a-SiO2 slab with 4.1 surface OH per nm², reaction O-H* + HfCl4 → O-HfCl3* + HCl at a full inhibitor layer of butyltrihydroxysilane (bound by Si(nBu)(OH)3 + H* → SiC4H11O2* + H2O; 2.8 per nm²), less one molecule per cell,, 1.45 nm² periodic slab, gas held at 10 Pa; transition-state theory on HSE06-D3(BJ)//r2SCAN+rVV10 (remark: not checked against measurements; one patch of a glass that a learned potential made; the slab has a lower form; with estimated vibrations); activation energy from the local Arrhenius slope for gaseous product desorption at 250 °C 0.34 eV; common logarithm of k_des in s⁻¹ for the volatile product at 250 °C 12.4
a-Si3N4 with an areal density of 4.3 per nm² for NH2 and 4.3 per nm² for NH, reaction Mo(cht)(CO)3 → Mo(cht)(CO)2* + CO (Mo(cht)(CO)3 = tricarbonyl(cycloheptatriene)molybdenum) at a full inhibitor layer of butanal (bound by butanal → C4H8O*; 0.9 per nm²), 1.16 nm² periodic slab, gas held at 10 Pa; transition-state theory on optB88-vdW//r2SCAN+rVV10 (remark: not checked against measurements; its edge-sharing tetrahedra may be unusually reactive; one patch of a glass that a learned potential made; the slab has a lower form; with estimated vibrations); activation energy from the local Arrhenius slope for gaseous product desorption at 250 °C 0.21 eV; common logarithm of k_des in s⁻¹ for the volatile product at 250 °C 11.6